Computed values

| Crystal | System | Method | Remark | Result |
|---|---|---|---|---|
| reaction AlFI* → AlF* + I* on Al-terminated D023-ZrAl3(110) | - | r2SCAN+rVV10//rev-vdW-DF2 | this method puts whole depositions too far uphill | surface reaction energy ΔE, each adsorbate in its own cell 0.04 eV |
| surface reaction CH3N(C)CHCNC_ads → CH3N(C)CHC_ads + CN_ads over Co(0001) | - | optB88-vdW//rev-vdW-DF2 | not checked against measurements | surface reaction energy ΔE, each adsorbate in its own cell -0.43 eV |
| CH3CHCH* dissociating to CH3CCH* + H* on Al/Cu-terminated η2-CuAl(001) (b < c < a) | - | RPBE//rev-vdW-DF2 | not checked against measurements | surface reaction energy ΔE, each adsorbate in its own cell 0.21 eV |
| the reaction Al(CH3CH(CH2)CH3)2(Me-amd)* → Al(CH3CH(CH2)CH3)(Me-amd)* + CH3CH(CH2)CH3* on Al-terminated Ni2Al3(10-11) | Me-amd: N,N'-dimethylacetamidinate | r2SCAN+rVV10//rev-vdW-DF2 | this method puts whole depositions too far uphill | surface reaction energy ΔE, each adsorbate in its own cell -1.02 eV |
| surface reaction cod* + O* → cyclo[CCH2CH2CHCHCH2CH2CH]* + OH* on the (100) facet of Rh | cod: 1,5-cyclooctadiene | optB88-vdW//rev-vdW-DF2 | not checked against measurements | surface reaction energy ΔE, each adsorbate in its own cell -0.30 eV |
| Si0.5Ge0.5(100)-(2×1), with one Cl on each dimer atom | etch step (*Ge)SiCl3 + H(g) → *Ge• + SiHCl3(g) (H• breaking the last Si-Ge back bond, from the Si side; once the site has reacted with 2 Cl2), at a site with one Si that starts bonded to Cl at 2.07, Cl at 2.07, Cl at 2.08, Cl at 2.69 and Ge at 2.55 Å, whose 2.55 Å bond breaks, 1.22 nm² cell | RPBE//r2SCAN+rVV10 | not checked against measurements; includes the strain of a crowded layer; may include the relief of strain in an etched pit; one random arrangement of the alloy; other bonds change too | overall reaction energy (isolated reactants to isolated products) -5.31 eV |
| otherwise clean, 2×1-reconstructed (001) face of silicon with rebonded steps of type SB | reaction CH3* + H* → CH4(g) (recombinative desorption) at the two atoms of the upper terrace's last dimer (Si-CH3 and Si-H), lateral cell area of 4.73 nm² | HSE06-D3(BJ)//r2SCAN+rVV10 | not checked against measurements; other bonds change too; the steps were kept buckled, though a level form with spins is lower in some methods | overall reaction energy, products separated 1.76 eV; energy required to desorb the gaseous product 0.11 eV |
| 2×1-reconstructed Ge(001), otherwise Cl-terminated | reaction GeCl2(g) → GeCl2* (addition to dangling bonds; the Ge atom bridges the two sites) at the two atoms of one dimer (bare Ge and bare Ge), lateral cell area of 2.56 nm² | r2SCAN+rVV10 | not checked against measurements | reaction energy relative to the separated reactants -1.23 eV |